1. C$_{6}$H$_{6}$N$_{2}$O$_{4}$S (Cc): r2SCANh calculated smallest direct gap 3.745 eV
2. ZrOsCoGa (F$\bar{4}$3m), on the lattice of ZrFeCoGa: DFT-LDA net magnetization 0.00 μB per atom
3. Zr$_{4}$C$_{2}$AsSe (P$\bar{6}$m2): r2SCAN+rVV10 near-Fermi-level density of states (DOS, window half-width ≈ 0.2 eV) 0.365 states/eV per atom
4. TaCo (Pnma): PET-OMat-S (machine-learned potential) enthalpy of formation -0.25 eV atom⁻¹